Task: estimate the DD-PBE0 on HSE06 geometries result for the Sc_Hf–V_O center in monoclinic HfO₂ [No. 14] (charge 0, spin 1/2, on the O site with 3 Hf at a mean 2.08 Å, about C1 symmetry, nucleus: O with 3 Hf at 2.05 to 2.11 Å, 2.11 Å from the atom with the most spin) (remark: the sign means little, as η is near 1).
Answer: e²qQ/h for ¹⁷O -1.34 MHz

Q: What does HSE06 give for S_O in corundum (Al₂O₃) (charge +1, spin 1/2, about C2 symmetry, nucleus: O with 4 Al at 1.83 to 1.98 Å, 2.91 Å from the atom with the most spin, mean of 2 alike) (remark: this charge is never the stable one; the sign means little, as η is near 1)?
A: The e²qQ/h for ¹⁷O is 2.43 MHz and the quadrupole asymmetry parameter is 0.93.